α-cristobalite SiO₂ cut along the (101) plane and hydroxylated to 4.9 Q³ Si–OH groups per nm², etch step (*O)3SiH + HF(g) + H2O(g) → (*O)2SiHF + *OH + H2O(g) (HF breaking the Si-O back bond, with H2O as the proton's relay), 1.63 nm² surface cell / r2SCAN+rVV10 / pre-reaction highest occupied energy level of the slab with respect to vacuum -8.08 eV / pre-reaction lowest unoccupied energy level of the slab with respect to vacuum -1.38 eV / change in outward dipole moment per cell from the initial surface to the transition state 0.17 e Å